First-principles data

Calculations on a (100) thin film of Mn₂Hg₅ (ca. 10 Å thick) with hybrid DFT (HSE06) yield a density of states within about 0.2 eV of the Fermi level of 0.310 states/eV per atom, a spin polarisation near the Fermi level of -7.77 % and a largest spin moment on one atom of 4.438 μB.

Calculations on the (010) SnTiO₃ surface [P2₁/m] (d_slab = 3.7 Å) with hybrid DFT (HSE06) yield an ionization potential of 6.6 eV.

With DFT (LDA), we obtain for a 2D sheet of Y₂CI₂ [R3̄m] (2-layer) a mean electron effective mass of 0.28 electron masses.

Calculations on the (110) In₃Se₂S₂ surface [C2/m] (d_slab = 7.4 Å) with DFT (LDA) yield a work function of 5.2 eV.

Calculations on Sb₄As₂Se₂S [C2/m] with SevenNet-l3i5 (machine-learned potential) (remark: doubtful: it relaxed to a cell whose proportions differ from the given one's by over 8%) yield a formation energy of -0.1 eV per atom.

With r2SCAN+D3(BJ)-ATM, we obtain for titanium incorporated on the vanadium sublattice (Ti_V) in Sr₂VN₃ [C2/c] (1/4 substitution) a net spin moment of the cell of 1 μB and a largest spin moment on one atom of 0.242 μB.

With DFT-PBEsol, we obtain for the (112̄0) Fe₅Ge surface [P3̄m1] (d_slab = 8.0 Å) a net magnetic moment of 1.8 μB per atom.

With HISS+SOC, we obtain for the (112̄0) LiNbO₂ surface [R3m] (d_slab = 8.7 Å) (remark: doubtful: it includes the strain energy of another functional's geometry) a surface energy of 2.5 J/m².

With hybrid DFT (HSE06), we obtain for the (110) TiNb₂Mo₃ surface [P4/mmm] (d_slab = 9.0 Å) a calculated band gap of 0.0 eV.

With SevenNet-0 (machine-learned potential), we obtain for a neutral oxygen interstitial (Oᵢ) in Sr₂HfPtO₆ [C2/m] (pure-element reservoirs, 30-atom supercell) a formation energy of 1.3 eV.

With WC, we obtain for the (110) TiMnRuAl surface [F4̄3m] (d_slab = 4.2 Å) (remark: doubtful) a density of states within about 0.2 eV of the Fermi level of 0.727 states/eV per atom, a spin polarisation near the Fermi level of -35.03 % and a largest spin moment on one atom of 2.909 μB.

With DFT-PBEsol, we obtain for CdZn₂STe₂ [P3m1] a bulk modulus of 54 GPa.

With DFT (r2SCAN), we obtain for the (101̄1) TiCo₆Si₆ surface [P6/mmm] (d_slab = 7.3 Å) (remark: doubtful) a net magnetic moment of 0.2 μB per atom.

With MS-B86bl, we obtain for copper incorporated on the nickel sublattice (Cu_Ni) in CaNi₂O₅ [Cmcm] (doped with 25% copper) (remark: not the ground state) a density of states within about 0.4 eV of the Fermi level of 0.296 states/eV per atom, a spin polarisation near the Fermi level of -12.02 % and a largest spin moment on one atom of 1.175 μB.

Calculations on Cu2AlGaTe4 [C2] with SevenNet-0 (machine-learned potential) yield a volume of 28 Å³ per atom.

With hybrid DFT (HSE06), we obtain for the (001) InHBr surface [C2/m] (d_slab = 17.9 Å) (remark: doubtful: it includes the strain energy of another functional's geometry) a surface energy of 0.1 J/m².

With HSEsol, we obtain for zinc incorporated on the mercury sublattice (Zn_Hg) in a sheet of CdHgTe₂ (1/8 substitution) an ionization potential of 6.0 eV.

With DFT-PBEsol, we obtain for the (100) InMnF₃ surface [Ama2] (d_slab = 8.1 Å) (remark: not the ground state) an ionization potential of 5.0 eV.

With HSE06+D3(BJ), we obtain for tellurium incorporated on the selenium sublattice (Te_Se) (next to 2 Ir and 1 Ni) in IrNiSe₄ [C2/m] (1/24 substitution) a density of states within about 0.4 eV of the Fermi level of 0.255 states/eV per atom.

With DFT (r2SCAN), we obtain for silver incorporated on the palladium sublattice (Ag_Pd) in ZrPdAs [P6₃/mmc] (1/12 substitution) a substitution energy of 1.8 eV.

Calculations on a neutral vacancy on the platinum sublattice (V_Pt) in PtAu₂ [I4/mmm] (supercell of 27 atoms, under gold-rich conditions) with DFT-PBEsol yield a formation energy of 0.8 eV.

Calculations on Ta₂NbFe₈Ga [P3m1] with DFT-PBEsol (remark: doubtful) yield a lattice constant a of 4.681 Å and a lattice constant c of 7.734 Å.

Calculations on copper incorporated on the silicon sublattice (Cu_Si) in chalcopyrite MgSiAs₂ (1/10 substitution) with r2SCAN+rVV10 (remark: doubtful: it includes the strain energy of another functional's geometry) yield a substitution energy of 2.6 eV.

With r2SCAN+D3(BJ)-ATM, we obtain for the (101̄0) ScAg₃Zn₂ surface [P6₃/mmc] (d_slab = 7.7 Å) a calculated band gap of 0.0 eV.